Calculations on a Si–In defect pair (Si_Ga–In_Ga) in gallium nitride (GaN) (charge state +1, C1 symmetry) with r2SCAN yield an interatomic distance d_Si–N from the defect Si, averaged over 4 adjacent N atoms of 1.775 Å and a total magnetic moment (spin contribution) of 0 μ_B.
With RPBE, we obtain for a 6-atom Fe cluster on Pt(111) (lowest form found, unreacted with the surface) (remark: the same calculation in r2SCAN+rVV10 missed its lab check) a −E_form per atom of the adsorbed cluster, relative to isolated adatoms (positive = stable) of 0.00 eV, a ΔE for detaching one adatom to infinite separation on the surface of 0.05 eV, a formation energy per metal atom (reference: bulk metal) of 0.37 eV, a binding energy per atom relative to free atoms (positive = bound) of 3.90 eV, a binding energy relative to separate adsorbed clusters of 4 and 2 atoms (positive if bound) of 0.25 eV and a binding energy relative to separate adsorbed clusters of 3 and 3 atoms (positive if bound) of 0.24 eV.
With r2SCAN on HSE06 geometries, we obtain for an O–O defect pair (O_i–O_i) in hexagonal La2O3 (charge -1, spin 1/2, about C1 symmetry, nucleus: O with 4 La at 2.34 to 2.42 Å and 1 O at 2.49 Å, 2.49 Å from the atom with the most spin) (remark: this charge is never the stable one) a ¹⁷O quadrupolar coupling constant CQ of -0.66 MHz and a Voronoi spin population of the atom of 0.106 electrons.
Calculations on thermal (non-plasma) ALD of ZrAl3 on Al-terminated ZrAl3(110) with the D0₂₃ structure, using ZrI4, AlI3 and H2 in sequence (doses: 10 Pa for 2 s then 100 Pa for 10 s then 100 Pa for 10 s, with 5 s purges) with a mean-field microkinetic model on optB88-vdW//rev-vdW-DF2 (worse than guessing on published processes) (remark: this model missed its lab check; saturation is unsure, as dense layers rebuild the surface; no growth of ZrAl3, with solid ZrI3 favoured; that may be false, as this functional puts deposition too far uphill) yield a net growth per cycle (GPC) of Al at 100 °C of -0.050 atoms/nm² and a net growth per cycle (GPC) of Zr at 100 °C of -0.017 atoms/nm².
Calculations on Si on Y's site next to Zr on Y's site in cubic Y2O3 [Ia-3] (charge 0, on the Y site with 6 O at 2.25 to 2.33 Å, atom: O with 1 Zr at 2.06 Å and 2 Y at 2.18 to 2.20 Å, 2.1 Å from the defect) with PBEsol ΔSCF on r2SCAN geometries (remark: such values missed their lab check) yield a binding-energy shift of the O 1s photoemission peak from its position in the defect-free material of -0.35 eV.
With LAK on r2SCAN+rVV10 geometries, we obtain for phosphorus-doped 2H-WSe2 (P63/mmc) at a doping level of 6.7×10²⁰ atoms/cm³ (2.08% Se-site substitution) (periodically doped bulk layered solid, neutral dopants, cell held at the pristine r2SCAN+rVV10 size and shape, no spin-orbit interaction) (remark: not checked against measurements) a shift of the lowest VBM sublevel (doped − undoped) of -0.612 eV, a SW of the lowest VBM sublevel of 9 %, a doping-induced shift of the second-lowest sublevel of the split valence band edge of 0.123 eV and a spectral weight (SW) of the second lowest of the levels split from the top of the valence band of 90 %.
With r2SCAN, we obtain for N at the O position in hafnium zirconium oxide (HfZrO4) [Pc] (at an O site coordinated by 2 Hf and 2 Zr (mean distance 2.19 Å), magnetic moment 1 μB in charge state 0 and 0 μB in charge state -1, metastable configuration in charge state 0) (remark: one charge is never the lowest (negative U)) an offset ΔQ of the potential energy curve minima for charge states 0 and -1 of 2.86 amu^½ Å and a largest single-atom relaxation between charge states 0 and -1 of 0.12 Å.
With r2SCAN on r2SCAN+rVV10 geometries, we obtain for intact adsorbed SiH2(NEt2)2 on clean Si(100)-p(2×2) surface with asymmetric dimers (coverage 0.42 × 10¹⁴ cm⁻²) (remark: partly dissociated, with a bond stretched by over 18%; at best metastable, as a reacted form is lower) a ΔVL on adsorption with respect to the adsorbate-free substrate of -0.80 eV.
Calculations on outward diffusion of N at the Ru(10-11) surface (1.5 N atoms/nm², from its most stable site 2.15 to 4.3 Å deep to that up to 2.15 Å deep) with BEEF-vdW + harmonic transition-state theory on rescaled rev-vdW-DF2 geometries and vibrations (remark: the same calculation in rev-vdW-DF2 missed its lab check) yield a decimal logarithm of the rate constant k in reciprocal seconds at 200 °C of 1.2, a decimal logarithm of the rate constant k in reciprocal seconds at 300 °C of 3.3 and a decimal logarithm of the rate constant k in reciprocal seconds at 400 °C of 4.7.
Calculations on the reaction H(g) + SiH3* → SiH2* + H2(g) (abstraction by a radical) at a surface Si atom on 4H-polytype SiC(0001) otherwise covered by H (neighbouring Si site occupied by H, cell area 0.98 nm²) with r2SCAN+rVV10 (remark: not checked against measurements) yield a precursor-state adsorption energy before reaction (negative = bound) of 0.00 eV, a reaction energy after desorption of the gaseous product, relative to the separated reactants of -0.92 eV, an energy of reaction from isolated reactants to adsorbed products, before any product desorbs of -0.95 eV and an energy cost of desorbing the gaseous product from the surface of 0.03 eV.
With HSE06, we obtain for interstitial O near the β-Ga2O3(-201)/a-Al2O3 interface (0.7 Å into the β-Ga2O3 from interface 1, bonded to 1 Al + 1 Ga + 1 O at charge +1, bonded to 3 Al at charge -2) (remark: one site in one model) a total spin magnetisation in charge state +1 of 1 μ_B, a shortest bond length of the O atom, to O, charge state +1 of 1.290 Å, a Q(O) from IAO analysis, charge state +1 of -0.16 e and a largest atomic Hirshfeld spin population, on O, charge state +1 of 0.44 μ_B.
With r2SCAN on r2SCAN+rVV10 geometries, we obtain for reacted B2H6 (split into B2H5 (on O) and H (on Ga)) on clean (010) surface of β-Ga2O3 (coverage 0.73 × 10¹⁴ cm⁻²) (remark: the surface is metastable, as it has a lower form; other products may be lower) a ΔVL on adsorption with respect to the adsorbate-free substrate of -0.13 eV.
With RPBE//rev-vdW-DF2, we obtain for TiI4 adsorbed on Al-terminated γ-TiAl(110) precovered with 6.6 C2H5 per nm² (slab area 1.37 × 10⁻¹⁴ cm² per cell) (remark: the same calculation in rev-vdW-DF2 missed its lab check on clean surfaces; the surface itself rearranges; may include the slab's own magnetism; the program warned about an electronic state; may include a further rebuilding of the surface; it binds differently on the clean surface) a change in adsorbate binding energy from the clean surface (positive = weakened, negative = strengthened) of 0.46 eV.
With optB88-vdW//rev-vdW-DF2, we obtain for H2* splitting into 2 H* on Rh(211) precovered with 2.2 MeCp per nm² (slab area 1.78 × 10⁻¹⁴ cm² per cell) (remark: the same calculation in rev-vdW-DF2 missed its lab check on clean surfaces' barriers; an adsorbed state may be short-lived; it may split as it lands; no saddle, as the path falls straight to the products) a barrier along the proposed path, relative to the adsorbed reactant of 0.08 eV.
Calculations on an ordered monolayer of the sulfonic acid C12H26O3S (R-SO3H → RSO3* + H*, R = dodecyl, H* on a surface anion) on bare α-Al2O3(1-102) with BEEF-vdW on rev-vdW-DF2 geometries (remark: this kind of calculation missed its lab check) yield an optimal packing density in terms of energy per molecule, comparing 2.74 and 4.11 of 4.11 molecules/nm².
Calculations on Cd at the Ga position in gallium aluminum phosphide (Ga3AlP4) [P-43m] (ordered alloy, under the most favorable growth conditions for the defect, Δμ_Cd = -0.07 eV and Δμ_Ga = -0.78 eV relative to the elemental phases) with r2SCAN with HSE06 band edges (remark: not checked against measurements) yield a defect formation energy at the valence band maximum (q = 0) of 1.34 eV, a defect formation energy at the valence band maximum (q = -1) of 1.52 eV and a formation energy for EF in the middle of the band gap of 0.37 eV.